InGa3Al2P6 (C222), neutral Al-on-Ga antisite (site 1 of 2), 24-atom cell, from the pure elements; r2SCAN+D3(BJ); E_f: -0.4 eV
trigonal La₃Bi₂Te (P-3m1), neutral native Te interstitial (Teᵢ), 24-atom cell, chemical potentials of the pure elements; r2SCAN+SOC (remark: doubtful: it includes the strain energy of another functional's geometry); E_f: 1.7 eV
hexagonal Zr₄GaSnN₂ (P-6m2), neutral missing Sn atom (v_Sn), 32-atom cell, chemical potentials of the pure elements; SevenNet-l3i5 (machine-learned potential); E_f: 1.7 eV
TiCo3Al2 (Cmmm), neutral Ti vacancy, 36-atom cell, from the pure elements; SevenNet-l3i5 (machine-learned potential); E_f: 3.0 eV
tetragonal ZnIn₂Se₄ (P-42m), neutral missing Se atom (v_Se), 28-atom cell, chemical potentials of the pure elements; PBEsol; E_f: 2.0 eV
Mg3Y3PdCuAl (P3), neutral Pd-on-Mg antisite, 27-atom cell, from the pure elements; PBEsol; E_f: -0.8 eV
tetragonal Li₇VN₄ (P4₂/nmc), neutral vanadium antisite on the Li site (next to 4 Li, 4 N and 2 V), 48-atom cell, chemical potentials of the pure elements; LDA (remark: doubtful: it includes the strain energy of another functional's geometry); E_f: 1.8 eV
triclinic Ga₇N₂P₂As₃ (P1), neutral P antisite on the N site (P_N) (site 1 of 2), 28-atom cell, chemical potentials of the pure elements; PBEsol; E_f: -0.6 eV
ZnSnGe2O7 (C2), neutral Zn-on-Ge antisite, 33-atom cell, from the pure elements; r²SCAN; E_f: 5.0 eV
La2Au3Zn6 (P31m), neutral Au vacancy, 33-atom cell, from the pure elements; BEEF-vdW (remark: doubtful: it includes the strain energy of another functional's geometry); E_f: 1.2 eV
tetragonal Y₃Fe₂B₂N₃ (I4/mmm), neutral missing B atom (v_B), 50-atom cell, chemical potentials of the pure elements; SCAN+rVV10 (remark: doubtful: it includes the strain energy of another functional's geometry); E_f: 2.7 eV
Au2AgAlTe4 (I-42m), neutral antisite Au on the Te sublattice, 32-atom cell, from the pure elements; r²SCAN; E_f: 1.3 eV
SrCa2Ag9 (C2/m), neutral Ca-on-Ag antisite (site 1 of 3), 36-atom cell, from the pure elements; HSE06 (remark: doubtful: it includes the strain energy of another functional's geometry); E_f: 1.2 eV
monoclinic In₂GeSiO₇ (Cm), neutral missing Ge atom (v_Ge), 44-atom cell, chemical potentials of the pure elements; r²SCAN; E_f: 11.9 eV
HfZrTaSe₆, neutral missing Hf atom (v_Hf) in a sheet, 36-atom cell, chemical potentials of the pure elements; LDA; E_f: 4.4 eV
Pd6CuGa (P4/mmm), neutral Cu-on-Pd antisite (site 1 of 2), 32-atom cell, from the pure elements; rev-vdW-DF2 (remark: doubtful: it includes the strain energy of another functional's geometry); E_f: 0.0 eV
hexagonal HfAuAl (P-6m2), neutral Al antisite on the Au site (Al_Au), 36-atom cell, chemical potentials of the pure elements; r²SCAN; E_f: 0.5 eV
triclinic CdSnSe₂ (P-1), neutral missing Cd atom (v_Cd) (site 1 of 2), 24-atom cell, chemical potentials of the pure elements; r²SCAN; E_f: 1.0 eV
RbKPb2As2 (P3m1), neutral As vacancy (site 1 of 2), 24-atom cell, from the pure elements; LDA (remark: doubtful: it includes the strain energy of another functional's geometry); E_f: 1.3 eV
hexagonal LaPt₃Al₂ (P6/mmm), neutral missing Al atom (v_Al), 36-atom cell, chemical potentials of the pure elements; r²SCAN; E_f: 2.0 eV
tetragonal Sr₂RhPt₃Si₄ (P-4m2), neutral native Rh interstitial (Rhᵢ), 30-atom cell, chemical potentials of the pure elements; HSE06 (remark: doubtful: it includes the strain energy of another functional's geometry); E_f: 1.5 eV
cubic ZrNbW₄ (F-43m), neutral missing W atom (v_W), 24-atom cell, chemical potentials of the pure elements; PBEsol; E_f: 3.4 eV
trigonal PbSi₅Ge₆ (P3m1), neutral missing Ge atom (v_Ge) (site 2 of 6), 36-atom cell, chemical potentials of the pure elements; r²SCAN (remark: doubtful: the cell's symmetry or starting geometry may have kept it from a lower structure); E_f: -0.3 eV
tetragonal La₂Pd₂Bi (P4/mbm), neutral Bi antisite on the Pd site (Bi_Pd), 30-atom cell, chemical potentials of the pure elements; r²SCAN; E_f: 0.5 eV
orthorhombic Sr₂SnS₃Se (Ama2), neutral Sn antisite on the Sr site (Sn_Sr) (7-fold site), 28-atom cell, chemical potentials of the pure elements; PBEsol; E_f: 3.7 eV
FeCoAl (P3m1), neutral Fe vacancy (14-fold site), 36-atom cell, from the pure elements; PBEsol; E_f: 1.0 eV
rhombohedral CsCaI₃ (R-3c), neutral missing I atom (v_I), 30-atom cell, chemical potentials of the pure elements; r2SCAN+rVV10 (remark: doubtful: it includes the strain energy of another functional's geometry); E_f: 4.1 eV
tetragonal Sc₅Ag₄Al (P4/mmm), neutral Sc antisite on the Ag site (Sc_Ag) (14-fold site), 40-atom cell, chemical potentials of the pure elements; r²SCAN; E_f: 1.3 eV
tetragonal Ag₉In₂Bi (P4/mmm), neutral missing In atom (v_In), 24-atom cell, chemical potentials of the pure elements; rev-vdW-DF2 (remark: doubtful: it includes the strain energy of another functional's geometry); E_f: 1.0 eV
tetragonal Hf₂FeIr₂CoGa₂ (P-4m2), neutral Fe antisite on the Co site (Fe_Co), 32-atom cell, chemical potentials of the pure elements; PBEsol (remark: doubtful); E_f: 0.2 eV
trigonal AuInBi (P3m1), neutral native Au interstitial (Auᵢ), 36-atom cell, chemical potentials of the pure elements; PBEsol; E_f: 0.7 eV
tetragonal Sr₂SnGe₂ (P4/mbm), neutral missing Sn atom (v_Sn), 30-atom cell, chemical potentials of the pure elements; SOGGA (remark: doubtful: it includes the strain energy of another functional's geometry); E_f: 1.7 eV